Computed values

Q: What does r²SCAN+rVV10 give for initially bare InP(110), after adsorbing 10.9 H per nm² (1.47 nm² cell) (remark: a rebuilt layer, which a real surface needn't reach; from a provisional projection)?
A: The mean H-P ICOHP (added H bonded to 1 P) is -6.54 eV and the mean H-P bond order ICOBI (added H bonded to 1 P) is 0.96.